1. YSb3Te6 (R3m): an independent-particle absorption spectrum (r2SCAN+D4, shifted to HSE06's gap) calculated optical absorption edge minus bandgap 0.09 eV, double refraction for 589 nm light 2.343, refractive index n (λ = 589 nm) 5.43
2. FeSbO4 (I41md), temperature: 300: Boltzmann equation in r2SCAN+U (remark: without scattering by spins) r2SCAN+U direction-averaged lattice thermal conductivity κL at 300 K 22.4 W/m·K, lattice thermal conductivity along the least conductive direction at 300 K (BTE, r2SCAN+U) 21.42 W/m·K, ratio of κph along the most conductive direction to that along the least conductive (300 K, Boltzmann equation, r²SCAN+U) 1.13
3. hexagonal Ge6Mn6Zr (P6/mmm, #191): r2SCAN ΔHf -0.3 eV/atom
4. monoclinic Ga2S3 (Cc): r2SCAN electron effective mass m* 0.31 m0
5. tetragonal Ga3Mn (P42/mnm, #136): r2SCAN volumetric mass density 6.61 g cm⁻³, formation energy ΔEcp relative to the most competing phases 66 meV atom⁻¹, cohesive energy per atom 3.03 eV/atom, total density of states (TDOS) at EF 0.14 per eV per atom
6. rhombohedral GaS6Sc3 (R3, #146): perturbation theory (r2SCAN) ε∞ used in AMSET 7.9
7. tetragonal Ca3Se4Sn (110) surface (P4/mmm, #123): r2SCAN surface formation energy 0.3 J m⁻²
8. tetragonal HgLi2Se4Si (I-42m, #121): r2SCAN net magnetic moment μ 0.0 μ_B/atom
9. hexagonal GeN2Ti3 (P63/mmc, #194): r2SCAN lowest intraband plasma frequency over all polarization directions 3.44 eV, free-carrier plasma frequency along the direction where it is highest 3.67 eV, plasma frequency along the a axis 3.67 eV, ħω_p,b 3.67 eV, ωp (E ∥ c) 3.44 eV, √⟨v_F²⟩ 3.68 10⁵ m/s
10. monoclinic lithium trititanate (Li2Ti3O7) (P21/m, #11): r2SCAN shear modulus 58 GPa, Young's modulus 147 GPa
11. orthorhombic GaN3OSr4 (Pbca, #61): r2SCAN ΔHf -1.2 eV/atom
12. rhombohedral AgO2Tb (R-3m, #166): r2SCAN atomic volume 17 A^3/atom
13. monoclinic Ca3Hf4O12Sr (Pm, #6): r2SCAN volumetric mass density 7.14 g cm⁻³, formation energy ΔEcp relative to the most competing phases 8 meV atom⁻¹, cohesive energy per atom 7.02 eV/atom
14. orthorhombic Ag3PSe4 (Pmn21, #31): r2SCAN max. k_t² 2.1 %, maximum longitudinal piezoelectric strain coefficient 10.4 pC/N, maximum longitudinal piezoelectric stress coefficient 0.37 C/m2, maximum effective transverse piezoelectric coefficient e31,f 0.39 C/m2, maximum piezoelectric voltage constant g33 94.6 mV m/N, largest ratio of the squared effective piezoelectric coefficient e31,f to the absolute permittivity 1.4 GPa
15. Hf2GaN (P63/mmc), (10-10) surface: r2SCAN E_vac − EF 3.7 eV
16. tetragonal AsPo2SiZr2 (P-4m2, #115): Ziman's formula (on r2SCAN's electron-phonon coupling, with PBEsol's spin-orbit correction) d ln ρe-ph/dT at T = 300 K (r2SCAN, SOC-corrected where applicable) 0.377 % per K
17. orthorhombic CuGe4Hf2 (101) surface (Cmcm, #63): r2SCAN surface formation energy 1.5 J m⁻²
18. Ba3Ga3NbSi2O14 (P321), (10-10) surface: r2SCAN surface formation energy 1.0 J m⁻²
19. FeSi-type ruthenium monosilicide (321) surface (P213, #198): r2SCAN (remark: may be polar) surface formation energy 2.5 J m⁻²
20. CuAu-ordered AlAs2In (P-4m2, #115): r2SCAN atomic volume 25 A^3/atom
21. tetragonal Bi8La4Zn3 (I-42m, #121): r2SCAN compression modulus 52 GPa
22. hexagonal CsNaO2 (P63/mmc, #194): r2SCANh (remark: without LO-TO splitting) top zone-centre optical mode 848 1/cm
23. Cr3Si-type HgZr3 (310) surface: r2SCAN E_vac − EF 3.6 eV
24. hexagonal INPr2 (0001) surface (P63/mmc, #194): r2SCAN surface formation energy 0.4 J m⁻²
25. tetragonal AgKSn3 (I4mm, #107): the Boltzmann equation for a metal (on r2SCAN's electron-phonon coupling, with PBEsol's spin-orbit correction) electron mean free path λ at 300 K (r2SCAN, with any SOC correction) 6.2 nm, r2SCAN electron-phonon resistivity at 300 K, SOC-corrected where applicable 34.75 μΩ·cm, electrical resistivity of a square nanowire 8 nm wide at 300 K (r2SCAN, with any SOC correction) 38.5 μΩ·cm, electron Drude lifetime τD at T = 300 K from r2SCAN, with spin–orbit correction if any 6.7 fs, resistivity anisotropy ρ_max/ρ_min 7.77, ρph(300 K) along the most conductive axis 24.66 μΩ·cm
26. monoclinic Ba2SiTe4 (P21/m, #11): HSE06 with spin-orbit coupling where it matters, over all directions electron effective mass m* 0.73 m0
27. tetragonal zirconium silicate (ZrSiO4) (I41/amd, #141): Boltzmann equation in r2SCAN r2SCAN BTE coherent share of κ_lat at 600 K 6.00 %, r2SCAN Boltzmann-transport lattice thermal conductivity anisotropy (highest/lowest direction) at 600 K 1.19, minimum principal component of κph(600 K) from the BTE at the r²SCAN level 9.58 W/m·K, average frequency-normalised phonon linewidth at 600 K (Boltzmann transport, r2SCAN) 1.90 %, r2SCAN direction-averaged lattice thermal conductivity κL at 600 K 10.19 W/m·K
28. monoclinic CuLa3O6 (P2/m, #10): r2SCAN+U volumetric mass density 6.43 g cm⁻³, formation energy ΔEcp relative to the most competing phases 8 meV atom⁻¹
29. tetragonal NiO4Te (I41md, #109): r2SCAN+U atomic volume 11 A^3/atom
30. monoclinic Ba5Bi2O2 (Cc, #9), wavelength: 850, thickness: 1500, diameter: 30, bias: 3, gap: HSE06, bands: hse06: HSE06, with r2SCAN's spin-orbit correction calculated photodiode Eg 0.94 eV
31. BaSe3 (P-421m), (101) surface: r2SCAN+rVV10 surface formation energy 0.5 J m⁻²
32. rhombohedral LAO: G₀W₀@r2SCAN, with spin-orbit coupling where it matters, averaged at 300 K, over all directions average hole effective mass (G0W0) 1.67 m0